{"formula": "Sr3Pt4Zn4", "sg": "Immm, no. 71", "case": "neutral Zn-on-Pt antisite (3-fold site), calculated in a cell of 33 atoms", "xc": "DFT-PBEsol", "density of states within about 0.4 eV of the Fermi energy [states/eV per atom]": 0.373}
{"formula": "Sc2NiZn3", "sg": "R-3m, no. 166", "case": "neutral Sc-on-Ni antisite, calculated in a cell of 24 atoms", "xc": "DFT-PBEsol", "density of states within about 0.4 eV of the Fermi energy [states/eV per atom]": 0.828}